Calculated properties

crystal	case	theory	remark	result
amorphous Ga-Zn oxide (Ga:Zn = 5:1)	Ga atom (bonded to 4 O at 1.81 to 1.88 Å) (the 3rd highest in coupling of 3 such), defect-free, quenched sample 5	HSE06 on r²SCAN geometries	such values missed their lab check; a learned potential made the glass	⁷¹Ga quadrupolar coupling constant C_Q 16.6 MHz
amorphous In-Ga oxide (In:Ga = 1:5)	Ga atom (with a share of the trapped electrons; neighbours O at 1.85, 1.89 and 1.91 Å; nearest metal Ga at 2.39 Å; 1.63 Å from the defect) at an O vacancy holding one H (charge -1; as H on metal; the missing O was bonded to 1 In and 2 Ga; nearest metals Ga at 1.4 Å, Ga at 1.6 Å, In at 2.4 Å, Ga at 2.9 Å and Ga at 3.4 Å)	HSE06 on r²SCAN geometries	such values missed their lab check; a learned potential made the glass; metals trap two of the electrons, and in HSE06 such forms are almost never as stable as charge +1	⁷¹Ga quadrupolar coupling constant C_Q -19.8 MHz; quadrupolar asymmetry parameter η$_Q$ 0.86
amorphous oxide of Ga and Zn in the atomic ratio 2:1	Ga atom (bonded to 4 O; 3.75 Å from the defect) at an O vacancy holding two H (charge 0; as two H on metals; the missing O was bonded to 2 Ga and 1 Zn; nearest metals Ga at 1.7 Å, Zn at 1.8 Å, Ga at 2.1 Å, Ga at 3.0 Å and Ga at 3.3 Å)	r²SCAN	such values missed their lab check; a learned potential made the glass	⁷¹Ga quadrupolar coupling constant C_Q 10.3 MHz; quadrupolar asymmetry parameter η$_Q$ 0.85
am-Ga$_2$O$_3$	Ga atom (bonded to 5 O; 2.77 Å from the defect) at an O vacancy (charge +2; the missing O was bonded to 3 Ga; nearest metals Ga at 1.8 Å, Ga at 2.1 Å, Ga at 2.4 Å, Ga at 2.8 Å and Ga at 3.3 Å)	r²SCAN	such values missed their lab check; a learned potential made the glass; the structure isn't a minimum in HSE06; includes a lasting rearrangement of the glass	⁷¹Ga quadrupolar coupling constant C_Q 18.8 MHz; quadrupolar asymmetry parameter η$_Q$ 0.27